DFT results

| Compound | Space group | Method | Remark | ΔH_f [eV per atom] | measured |
|---|---|---|---|---|---|
| Lu3ScN2O3 | Cm | DFT (r2SCAN) | - | -2.9 | - |
| SrPdO3 | #182 | DFT (LDA) | doubtful: it includes the strain energy of another functional's geometry | -1.8 | - |
| YCuAu2 | #139 | DFT (LDA) | doubtful: it includes the strain energy of another functional's geometry | -0.5 | - |
| W2IrPt | #47 | hybrid DFT (HSE06) | doubtful: it includes the strain energy of another functional's geometry | -0.3 | - |
| Hf2AlC | R-3m | OFR2 | - | -0.8 | - |
| BaMg2As2O8 | R-3 | SevenNet-l3i5 (machine-learned potential) | - | -2.1 | - |
| Al2PSbO8 | #65 | RPA@r2SCAN | - | -2.4 | - |
| CsC8 | P6/mmm | optB86b-vdW | - | -0.1 | CsC8 (phase not stated): formation enthalpy = -83.2 kJ/mol |
| Mg2HgZnSe4 | #25 | r2SCAN+D3(BJ) | doubtful: it includes the strain energy of another functional's geometry | -1.0 | - |
| GeBiTe3 | #162 | DFT (LDA) | - | -0.1 | - |
| SrCaO2 | P4/mmm | DFT (PBEsol) | - | -2.9 | - |
| Ag4Zn2Al | #139 | vdW-DF-cx | - | 0.1 | - |
| HfAuAl | F-43m | AM05 | doubtful: it includes the strain energy of another functional's geometry | -0.5 | - |
| ZrVC | C2/m | PET-OMAD-S (machine-learned potential) | - | -0.6 | - |
| Sc2AlGaN4 | #160 | r2SCAN+D3(BJ) | - | -1.5 | - |
| LaCuAl2Ga | #107 | PBEsol+D3(BJ) | - | -0.5 | - |